Simulation summary

Calculations on the (11-21) surface of ThRu3B2 [P6/mmm] with DFT-r2SCAN yield an Ead (intact H2O, r2SCAN) of -0.93 eV.
With DFT-r2SCAN, we obtain for a (310)-oriented surface of ZnCo4 [I4/m, tetragonal] an Ead (intact H2O, r2SCAN) of -0.50 eV.